Computed values

| crystal | symmetry | case | method | remark | result |
|---|---|---|---|---|---|
| MnS5F | P1, No. 1 | sheet, 1 layer | r²SCAN+rVV10 | - | DOS within ~0.2 eV of E_F 0.317 states/eV per atom; spin polarisation in the vicinity of the Fermi level 33.22 %; maximum local spin moment 3.914 μB |
| FeCoNi2 | P-3m1, No. 164 | (10-10) surface, 6.4 Å film | HSE06 | doubtful: it includes the strain energy of another functional's geometry | γ_surf 1.54 J/m2 |